Simulation summary

TiRh7 (space group Fm-3m) by r2SCAN (remark: metallic, and in good metals electrons carry most of the heat) => Wiedemann–Franz electronic thermal conductivity at 300 K 88 W/m-K, bulk-to-shear modulus ratio 1.75, longitudinal wave velocity 6.39 km/s, transverse sound velocity 3.64 km/s, Debye-averaged speed of sound 4.05 km/s, Debye temperature θ_D 502 K, lower limit of lattice thermal conductivity 1.3 W/m-K
SrAuGe3 (space group I4mm) by r2SCAN (remark: metallic, and in good metals electrons carry most of the heat) => Wiedemann–Franz electronic thermal conductivity at 300 K 31 W/m-K, bulk-to-shear modulus ratio 2.54, longitudinal wave velocity 3.81 km/s, transverse sound velocity 1.94 km/s, Debye-averaged speed of sound 2.17 km/s, Debye temperature θ_D 232 K, lower limit of lattice thermal conductivity 0.55 W/m-K
SrPt3Ag2 (space group P6/mmm) by r2SCAN (remark: metallic, and in good metals electrons carry most of the heat) => PBEsol Wiedemann-Franz electronic thermal conductivity κ_el at 300 K 48 W/m-K, bulk-to-shear modulus ratio 2.34, longitudinal wave velocity 4.05 km/s, transverse sound velocity 2.11 km/s, Debye-averaged speed of sound 2.36 km/s, Debye temperature θ_D 261 K, lower limit of lattice thermal conductivity 0.63 W/m-K
Ta2Sn (space group I4/mmm) by r2SCAN (remark: metallic, and in good metals electrons carry most of the heat) => Wiedemann–Franz electronic thermal conductivity at 300 K 38 W/m-K, bulk-to-shear modulus ratio 1.93, longitudinal wave velocity 4.63 km/s, transverse sound velocity 2.56 km/s, Debye-averaged speed of sound 2.85 km/s, Debye temperature θ_D 318 K, lower limit of lattice thermal conductivity 0.76 W/m-K
Mg2Rh3In (space group P4/mmm) by r2SCAN (remark: metallic, and in good metals electrons carry most of the heat) => Wiedemann–Franz electronic thermal conductivity at 300 K 160 W/m-K, bulk-to-shear modulus ratio 1.91, longitudinal wave velocity 5.31 km/s, transverse sound velocity 2.95 km/s, Debye-averaged speed of sound 3.28 km/s, Debye temperature θ_D 393 K, lower limit of lattice thermal conductivity 1.0 W/m-K
TaNiRh (space group P63/mmc) by r2SCAN (remark: metallic, and in good metals electrons carry most of the heat) => Wiedemann–Franz electronic thermal conductivity at 300 K 30 W/m-K, bulk-to-shear modulus ratio 2.89, longitudinal wave velocity 5.27 km/s, transverse sound velocity 2.56 km/s, Debye-averaged speed of sound 2.88 km/s, Debye temperature θ_D 357 K, lower limit of lattice thermal conductivity 1.0 W/m-K
BaLaAu2Zn2 (space group P-3m1) by r2SCAN (remark: metallic, and in good metals electrons carry most of the heat) => Wiedemann–Franz electronic thermal conductivity at 300 K 26 W/m-K, bulk-to-shear modulus ratio 3.38, longitudinal wave velocity 3.02 km/s, transverse sound velocity 1.39 km/s, Debye-averaged speed of sound 1.57 km/s, Debye temperature θ_D 158 K, lower limit of lattice thermal conductivity 0.37 W/m-K
SrRh4As12 (space group Im-3) by r2SCAN (remark: metallic, and in good metals electrons carry most of the heat) => Wiedemann–Franz electronic thermal conductivity at 300 K 4.8 W/m-K, bulk-to-shear modulus ratio 1.77, longitudinal wave velocity 5.34 km/s, transverse sound velocity 3.03 km/s, Debye-averaged speed of sound 3.37 km/s, Debye temperature θ_D 378 K, lower limit of lattice thermal conductivity 0.90 W/m-K